Calculated properties

formula & symmetry & method & magnetic anisotropy constant K (r²SCAN, self-consistent) [MJ/m³] & magnetocrystalline anisotropy energy (MAE) per magnetic atom from self-consistent r²SCAN calculations [meV] \\
\hline
Zn$_{2}$Mn$_{6}$CN & P4/mmm & r2SCAN with spin-orbit coupling, self-consistent & -1.01 & -0.132 \\